Crystal	Space group	System	Theory	Average volume per atom [Å³/atom]
CdHgSSe	Ima2	+2% biaxial strain in the (001) plane	Stillinger-Weber (force field)	26.9